When the (11-20) Co1 O6 Se1 Sr1 surface (P312, No. 149) (9.7 Å slab) is calculated with r2SCAN, the conduction band minimum below the vacuum level is 6.18 eV.